Calculated properties

Compound & Space group & Case & Functional & Result \\
\hline
rock-salt InSe & Fm-3m & V substituting for In, 6.25% V & DFT-r2SCAN & lattice constant a 5.837 Å; mean distance from the doped site to its 6 nearest neighbours 2.698 Å; change in volume per atom -1.217 % \\
ScNbC2 & P63/mmc & - & HSE03 & density of states within about 0.2 eV of the Fermi level 0.149 states/eV per atom \\